Calculated properties

When Cs2PtC2 in P-3m1 is calculated with r2SCAN, the NN C–C separation is 1.27 Å, the minimum Pt–C interatomic distance is 1.97 Å and the minimum Cs–C interatomic distance is 3.33 Å.
When AcMnCuH6 in P-6m2 is calculated with r2SCAN, the minimum Mn–H interatomic distance is 1.72 Å, the minimum Cu–H interatomic distance is 1.76 Å and the minimum Ac–H interatomic distance is 2.62 Å.
When Heusler Fe2TiSn in Fm-3m is calculated with r2SCAN, the minimum Fe–Sn interatomic distance is 2.66 Å and the minimum Fe–Ti interatomic distance is 2.66 Å.
When Tl2TiS4 in Pbca is calculated with r²SCAN+rVV10, the NN S–S separation is 2.08 Å, the minimum Ti–S interatomic distance is 2.35 Å and the minimum Tl–S interatomic distance is 3.05 Å.
When Ru7IrO16 in Immm is calculated with r2SCAN, the minimum Ru–O interatomic distance is 1.93 Å and the minimum Ir–O interatomic distance is 1.94 Å.
We ran r2SCAN on Ca2Au3Sn2 in R-3m and found that its minimum Au–Sn interatomic distance is 2.79 Å and its minimum Ca–Au interatomic distance is 3.02 Å.
We ran r²SCAN+rVV10 on Y5GaBi2 in Pbam and found that its minimum Y–Ga interatomic distance is 2.82 Å and its minimum Y–Bi interatomic distance is 3.18 Å.
When MgPd5Ga2 in I4/mmm is calculated with r2SCAN, the minimum Mg–Pd interatomic distance is 2.71 Å, the minimum Pd–Ga interatomic distance is 2.71 Å and the NN Pd–Pd separation is 2.71 Å.
We ran r2SCAN on CaCe(BO3)2 in R-3 and found that its minimum B–O interatomic distance is 1.38 Å, its minimum Ce–O interatomic distance is 2.27 Å and its minimum Ca–O interatomic distance is 2.37 Å.
We ran r2SCAN on HfCu12 in I4/mmm and found that its NN Cu–Cu separation is 2.35 Å and its minimum Hf–Cu interatomic distance is 2.92 Å.
When CsNpBr6 in P-31c is calculated with r²SCAN+U, the minimum Np–Br interatomic distance is 2.69 Å and the minimum Cs–Br interatomic distance is 3.76 Å.
We ran r2SCAN on antiperovskite Mn3NiN in Pm-3m and found that its minimum Mn–N interatomic distance is 1.94 Å and its minimum Mn–Ni interatomic distance is 2.74 Å.
When Y2Ag5Al5 in Pmmm is calculated with r2SCAN, the minimum Ag–Al interatomic distance is 2.66 Å and the minimum Y–Ag interatomic distance is 3.04 Å.
We ran r²SCAN+rVV10 on Cs2CaGeI6 in P4/mmm and found that its minimum Ge–I interatomic distance is 2.94 Å, its minimum Ca–I interatomic distance is 3.00 Å and its minimum Cs–I interatomic distance is 4.20 Å.
We ran r2SCAN on CeCoSnH2 in P6_3/mmc and found that its minimum Co–H interatomic distance is 1.58 Å, its minimum Co–Sn interatomic distance is 2.51 Å and its minimum Ce–H interatomic distance is 2.58 Å.
We ran r2SCAN on Na3PrTm2S6 in C2/m and found that its minimum Tm–S interatomic distance is 2.72 Å, its minimum Na–S interatomic distance is 2.84 Å and its minimum Pr–S interatomic distance is 2.84 Å.
We ran r2SCAN on Tl2Al2Sb2O7 in P-3m1 and found that its minimum Al–O interatomic distance is 1.71 Å, its minimum Sb–O interatomic distance is 1.95 Å and its minimum Tl–O interatomic distance is 3.04 Å.
When Sr2CoSbO6 in P2_1/c is calculated with r²SCAN+U, the minimum Co–O interatomic distance is 1.90 Å, the minimum Sb–O interatomic distance is 1.97 Å and the minimum Sr–O interatomic distance is 2.57 Å.
We ran r2SCAN on Y4Ni4Bi3Sb5 in P-4m2 and found that its minimum Ni–Sb interatomic distance is 2.55 Å, its minimum Y–Ni interatomic distance is 3.09 Å, its NN Bi–Bi separation is 3.11 Å and its minimum Bi–Sb interatomic distance is 3.11 Å.
We ran r²SCAN+U on Li4Co5SnO12 in C2/m and found that its minimum Co–O interatomic distance is 1.87 Å, its minimum Sn–O interatomic distance is 2.05 Å and its minimum Li–O interatomic distance is 2.12 Å.
We ran r2SCAN on Sr4Mg3Al in P4/mmm and found that its minimum Sr–Al interatomic distance is 3.46 Å and its minimum Sr–Mg interatomic distance is 3.61 Å.
When VCr2Mn in F-43m is calculated with r2SCAN, the NN Cr–Cr separation is 2.57 Å, the minimum V–Cr interatomic distance is 2.57 Å and the minimum V–Mn interatomic distance is 2.57 Å.
We ran r2SCAN on SrCo2GeAs in I4mm and found that its minimum Co–As interatomic distance is 2.33 Å, its minimum Co–Ge interatomic distance is 2.33 Å and its minimum Sr–As interatomic distance is 3.25 Å.
We ran r²SCAN+rVV10 on MnZrSnSe3 in Cmcm and found that its minimum Mn–Se interatomic distance is 2.51 Å, its minimum Zr–Se interatomic distance is 2.74 Å and its minimum Mn–Sn interatomic distance is 2.95 Å.
When Zn2CrSbO6 in P2_1/m is calculated with r²SCAN+U, the minimum Sb–O interatomic distance is 1.95 Å, the minimum Zn–O interatomic distance is 1.97 Å and the minimum Cr–O interatomic distance is 1.99 Å.
When KFeRhS3 in P2_1/m is calculated with r2SCAN, the minimum Fe–S interatomic distance is 2.26 Å, the minimum Rh–S interatomic distance is 2.36 Å and the minimum K–S interatomic distance is 3.15 Å.
We ran r2SCAN on W2Mo in Fmmm and found that its minimum W–Mo interatomic distance is 2.74 Å.
When Sr2Ca5 in C2/c is calculated with r2SCAN, the NN Ca–Ca separation is 3.91 Å and the minimum Sr–Ca interatomic distance is 4.03 Å.
When Mg9Ge5 in R-3 is calculated with r2SCAN, the minimum Mg–Ge interatomic distance is 2.69 Å.
We ran r²SCAN+U on KCeMgBr6 in P-31c and found that its minimum Mg–Br interatomic distance is 2.70 Å, its minimum Ce–Br interatomic distance is 2.92 Å and its minimum K–Br interatomic distance is 3.30 Å.
When ScVO4 in P2/c is calculated with r2SCAN, the minimum V–O interatomic distance is 1.71 Å and the minimum Sc–O interatomic distance is 2.09 Å.
We ran r2SCAN on Fe5Ni5Cu2 in C2/m and found that its minimum Fe–Ni interatomic distance is 2.48 Å and its minimum Ni–Cu interatomic distance is 2.50 Å.